Calculated properties

Q: What does r²SCAN give for a Zn atom (bonded to 4 O; 3.43 Å from the defect) at interstitial H (charge -1; as a hydroxyl; nearest metals Ga at 2.3 Å, Ga at 2.5 Å, Zn at 2.8 Å, In at 2.9 Å and In at 3.0 Å) in glassy InGaZnO$_4$ (remark: such values missed their lab check; a learned potential made the glass; it may ionize in a larger cell; metals trap two of the electrons, and in HSE06 such forms are almost never as stable as charge +1; includes a lasting rearrangement of the glass)?
A: The ⁶⁷Zn quadrupole coupling constant (C_Q) is 23.6 MHz and the electric field gradient asymmetry parameter is 0.49.